First-principles data

## CdZn₂Mg₃O₆ [P31m]
PBEsol+U results
CBM effective mass: 0.24 m0

## MoW₂O₉ [Cmmm]
GGA-PBEsol results
remark: doubtful: the gap is so narrow that the bands may be inverted
CBM effective mass: 0.22 m0